compound & system & functional & remark & ⁷⁵As isotropic hfcc [MHz] & b(⁷⁵As) (anisotropic hf term, A∥ = a + 2b) [MHz] \\
\hline
gallium arsenide & interstitial Ir (Ir$_\text{i}$), charge +2, spin 1/2, about Cs symmetry, nucleus: As with 4 Ga at 2.45 to 2.46 Å, 6.16 Å from the atom with the most spin, mean of 2 alike & HSE & the isotropic part lacks core polarization; in a test radical the isotropic part was over 25% off the all-electron value & 38.7 & 6.03 \\